Simulation summary

| Compound | Symmetry | Case | Functional | Remark | Result |
|---|---|---|---|---|---|
| Nb2BGe | P6_3/mmc | neutral vacant Ge site, supercell of 32 atoms | SCAN | doubtful | DOS within ~0.4 eV of EF 0.505 states/eV per atom |
| cubic perovskite RbCaH3 | - | Sr incorporated on the Ca sublattice, 1 out of 8 | DFT-r2SCAN | - | substitution energy E_sub 0.3 eV |
| CrAl | Pnma | (010) surface, 4.1 Å film | DFT-PBEsol | doubtful | surface energy σ 2.0 J/m^2 |
| Y2Pd6B | R-3m | (0001) surface, 13.9 Å film | HSE12s | - | DOS within ~0.2 eV of EF 0.419 states/eV per atom |
| ordered GaTe0.125Se0.875 | P1 | I incorporated on the Se sublattice (site 3 of 7), 1 out of 14 | HSE06+D3(BJ) | - | theoretical widest gap in the density of states around EF 1.119 eV; theoretical energy separation between the highest filled and lowest empty states 0.000 eV |
| HPN2(100) slab | P2_12_12_1 | 9.3 Å thick | WC | doubtful: it includes the strain energy of another functional's geometry | surface energy σ 2.0 J/m^2 |
| Hf2NbPd15Si3 | Cmmm | - | DFT-HSE06 | doubtful: it includes the strain energy of another functional's geometry | energy of mixing ΔE_mix (reference states: NbPd5Si and HfPd5Si, both in space group P4/mmm) 3.428 meV per atom |
| Sc2CrF8 | C2/m | (110) surface, 10.2 Å film | DFT-PBEsol | - | theoretical band gap 0.8 eV |
| BaCaCo2O5 | P4/mmm | - | N12 | - | DOS within ~0.4 eV of EF 0.789 states/eV per atom; spin polarization near the Fermi level -63.33 %; maximum atom-resolved spin moment 0.969 μ_B |
| ThCr2Si2-type SrRh2As2(101) slab | - | 7.6 Å thick | r2SCAN+SOC | doubtful: it includes the strain energy of another functional's geometry | surface energy σ 0.8 J/m^2 |
| MoCo8(001) slab | I4/mmm | 5.2 Å thick | DFT-PBEsol | - | workfunction 4.8 eV |
| Zr4InGe | P4/mcc | neutral In-on-Zr antisite, relative to the pure elements, supercell of 24 atoms | PET-MAD-S 1.6 (machine-learned potential) | - | formation energy E_f 0.9 eV |
| V2SiN2S2 | P-6m2 | - | DFT-PBEsol | - | mean atomic volume 11 Å³/atom |
| SrAu2ZnGa | I-4m2 | - | PET-OMat-S (machine-learned potential) | - | K0 61 GPa |
| SrSc4Ni5(110) slab | P4/mmm | 6.8 Å thick | r2SCAN+rVV10 | - | DOS within ~0.2 eV of EF 0.628 states/eV per atom |
| TaW6 | - | (10-10) film, about 10 Å thick ({541} on the underlying cubic axes), with Nb for the outermost W | DFT-r2SCAN | - | workfunction 4.2 eV |
| Fe2AlCd11 | Cm | - | DFT-PBEsol | - | reflectance (589 nm) 67.01 %; real refractive index (589 nm) 3.643; extinction coefficient k at 589 nm 4.756; real refractive index (193 nm) 0.352; extinction coefficient k at 193 nm 1.699 |
| MoNi2(001) slab | Cmcm | 10.4 Å thick | DFT-r2SCAN | - | surface energy σ 2.4 J/m^2 |
| Fe3Ge | Pm-3m | Pb substituting for Ge, 1 in 8 | DFT (LDA) | - | DOS within ~0.4 eV of EF 1.139 states/eV per atom; spin polarization near the Fermi level -57.06 %; M_tot per cell 50.14 μ_B; maximum atom-resolved spin moment 2.123 μ_B |
| 4Ha-NbSe2 | - | N incorporated on the Se sublattice (site 3 of 4), 1 out of 24 | r2SCAN+D3(BJ) | - | cell parameter a 3.444 Å; cell length c 25.26 Å; ⟨dNN⟩ (dopant site, 3-fold coordination) 2.024 Å; atomic volume change ΔΩ/Ω0 -0.853 % |
| ScNiP | Pnma | (100) surface, 12.5 Å film | DFT-r2SCAN | - | DOS within ~0.2 eV of EF 0.436 states/eV per atom |
| SrCa2Te3 | Immm | - | r2SCAN+D3(BJ) | - | heat of formation -2.0 eV/atom |
| Pb2Sn2SeTe3 | R3m | - | DFT (LDA) | - | heat of formation -0.3 eV/atom |
| Cd2HgSe2Te | Imm2 | - | PET-OMAD-S (machine-learned potential) | - | G_Hill 13.66 GPa; VRH-averaged elastic modulus E 37.36 GPa; Poisson's ratio νH in the Hill approximation 0.367; isotropic aggregate VP 3.167 km/s; vt (polycrystal) 1.450 km/s; θD from the mean sound velocity 156.1 K |
| Bi2Te3-type In2Te3 | R-3m | Sb substituting for Te (6-fold site), 1 in 21 | r2SCAN+D3(BJ) | - | cell parameter a 4.278 Å; cell length c 28.84 Å; ⟨dNN⟩ (dopant site, 6-fold coordination) 3.084 Å; atomic volume change ΔΩ/Ω0 -1.208 % |
| BaSrPdAg | F-43m | - | MS1 | - | DOS within ~0.2 eV of EF 0.565 states/eV per atom; Fermi-surface average of vF 5.506 10⁵ m/s |
| Sc3NiZn2(010) slab | Cmmm | 13.7 Å thick | N12 | doubtful | DOS within ~0.2 eV of EF 0.862 states/eV per atom |
| VFe2Pd4Pt2 | C2/m | - | MACE-MPA-0 (machine-learned potential) | - | G_Hill 75.11 GPa; VRH-averaged elastic modulus E 198.2 GPa; highest zone-center phonon frequency of the computed cell 243.4 1/cm; energy of mixing ΔE_mix (reference states: VFe2Pd6 and VFe2Pt6, both in space group Fmmm) -8.067 meV per atom; Poisson's ratio νH in the Hill approximation 0.319; isotropic aggregate VP 4.769 km/s |
| YPd2Sb | - | (11-20) film, ~11 Å thick, indexed on the ordered crystal's axes | DFT-PBEsol | - | cell parameter a 7.804 Å; b-axis lattice constant 8.937 Å; avg. NN distance rNN 2.743 Å; vertical height h between the lowest and highest atoms 9.229 Å |
| TiVO4 | Pmc21 | neutral Ti vacancy, 24-atom cell, from the pure elements | DFT (LDA) | doubtful: it includes the strain energy of another functional's geometry | formation energy E_f 9.0 eV |
| TiPd6Bi | P4/mmm | - | MS-B86bl | - | DOS within ~0.4 eV of EF 0.509 states/eV per atom |
| Ag3BrI2 | Imm2 | - | DFT-PBEsol | - | theoretical smallest direct gap 1.057 eV |